Simulation summary

crystal; space group; case; functional; remark; result
Hf1 N2 W1; P-6m2; C_N, 1 of 18 replaced; r2SCAN meta-GGA; doubtful: it includes the strain energy of another functional's geometry; substitution energy 0.6 eV
Cd1 Mg10 O12 Zn1; P-1; -; HSE06@PBE; -; computed band gap 4.7 eV